Formula, Symmetry, Theory, Result
La6FeAs2, #189, r2SCAN+rVV10, magnetic moment 0.0 μB/atom
TlGaCl4, #62, r2SCAN+rVV10 shifted to the HSE06 gap, index of refraction along a at a wavelength of 589 nm 1.88; refractive index at 589 nm for light polarized along b 1.83; index of refraction along c at a wavelength of 589 nm 1.84
Zr3PS3, #214, r2SCAN, formation energy relative to the convex hull 0.0 meV atom⁻¹; cohesive energy per atom 5.97 eV per atom; ρ_calc 4.70 g/cc
FeV2O6, #102, r2SCAN+U, energy separation to the next valence band of the same spin 0.00 eV
Mg4Ag2Ga5, #10, r2SCAN, electric field gradient V_zz at Ag 5.72 ×10²¹ V/m²; EFG asymmetry parameter η at the Ag site 0.23
BaPd5Si2, #71, r2SCAN, stiffness matrix element C44 24.8 GPa; stiffness matrix element C55 53.7 GPa; stiffness matrix element C66 46.0 GPa
CrRh, #12, r2SCAN, formation energy per atom -0.1 eV per atom
NaPu2F6, #139, r2SCAN+U, formation energy per atom -3.8 eV per atom
ZrTiCN, #160, r2SCAN, avg. Bader vol. (Zr) 10.9 Å^3; avg. Bader vol. (Ti) 8.2 Å^3; avg. Bader vol. (C) 13.3 Å^3; avg. Bader vol. (N) 12.4 Å^3
MgCu6Ge2, P4/mmm, r2SCAN, lightness (L*) 80; a* value 1; CIE b* 1; colour coordinate C* (CIELAB) 1
SrLaSn6, R-3m, r2SCAN, imaginary dielectric function ε_2 (interband only) at 3 eV 12; imaginary dielectric function ε_2 (interband only) at 5 eV 5.7
Zr3Rh2Cu, #123, r2SCAN, ħω_p 4.36 eV; square root of the mean-square Fermi velocity 4.03 ×10⁵ m/s; product of electrical resistivity ρ and carrier mean free path λ 11.7 ×10⁻¹⁶ Ω m²; minimum plasma frequency 2.36 eV; max. plasma freq. 5.07 eV; figure of merit ρλ along the optimal transport axis 8.61 ×10⁻¹⁶ Ω m²